DFT results

* half-Heusler BiMgLi, (110) facet: r2SCAN (remark: on (110), next to Bi, Li and Mg) r2SCAN activation energy for dissociation of adsorbed H₂ 1.03 eV, kinetic barrier to dissociative adsorption of H₂ gas with the r2SCAN meta-GGA 0.946 eV, r2SCAN energy of H₂ fragments coadsorbed on neighboring sites 0.42 eV, H₂ dissociation TS energy (r2SCAN) 0.95 eV
* TiSc₄N₄ [I4/m, No. 87], (001) facet: r2SCAN (remark: on (001), next to Sc) r2SCAN activation energy for dissociation of adsorbed H₂ 0.16 eV, kinetic barrier to dissociative adsorption of H₂ gas with the r2SCAN meta-GGA 0.075 eV, H₂ dissociation TS energy (r2SCAN) 0.07 eV
* Ni₆Sc₃Ge₂ [Im3̄m, No. 229], (110) facet: r2SCAN (remark: on the ScNiGe side of (110), next to Sc) r2SCAN activation energy for dissociation of adsorbed H₂ 0.16 eV, H₂ dissociation TS energy (r2SCAN) -0.05 eV
* SnLaO [P4/nmm, No. 129], (102) facet: r2SCAN (remark: on (102), next to La and Sn) r2SCAN activation energy for dissociation of adsorbed H₂ 0.66 eV, kinetic barrier to dissociative adsorption of H₂ gas with the r2SCAN meta-GGA 0.576 eV, r2SCAN energy of H₂ fragments coadsorbed on neighboring sites 0.04 eV, H₂ dissociation TS energy (r2SCAN) 0.58 eV
* bismuth nickelate [P2₁/c, No. 14], (010) facet: r2SCAN (remark: on the second side of (010), next to Ni and O) r2SCAN activation energy for dissociation of adsorbed H₂ 0.41 eV, kinetic barrier to dissociative adsorption of H₂ gas with the r2SCAN meta-GGA 0.36 eV, r2SCAN energy of H₂ fragments coadsorbed on neighboring sites -1.24 eV, H₂ dissociation TS energy (r2SCAN) 0.36 eV
* Be₂ZnS₃ [Fdd2, No. 43], (010) facet: r2SCAN (remark: on (010), nearest to S and Zn) r2SCAN activation energy for dissociation of adsorbed H₂ 0.96 eV, kinetic barrier to dissociative adsorption of H₂ gas with the r2SCAN meta-GGA 0.875 eV, r2SCAN energy of H₂ fragments coadsorbed on neighboring sites 0.75 eV, H₂ dissociation TS energy (r2SCAN) 0.88 eV